harmonic transition-state theory on r2SCAN+rVV10//rev-vdW-DF2 run on elementary step CCHC(CC)CHCHCC* + * → CCHCCHCHCC* + C2* on Ru(0001) (remark: the same calculation in rev-vdW-DF2 missed its lab check on barriers) finished: log10 k_f(200 °C) in s⁻¹ = -1.4, log10 k_f(300 °C) in s⁻¹ = 1.2, log10 k_f(400 °C) in s⁻¹ = 3.0, log10 k_b (s⁻¹ per site, unit coverages) at 300 °C = 0.9